DFT results

## trigonal ScGaTeO6 [P-31c, no. 163], at a temperature of 600 K
DFT-r2SCAN results
lattice thermal conductivity (a): 5.7 W/(m K)
lattice thermal conductivity (b): 5.7 W/(m K)
lattice thermal conductivity (c): 4.6 W/(m K)

## AlSe [P-6m2], at 600 K
r2SCAN+rVV10 results
lattice thermal conductivity (a): 16 W/(m K)
lattice thermal conductivity (b): 16 W/(m K)
lattice thermal conductivity (c): 0.96 W/(m K)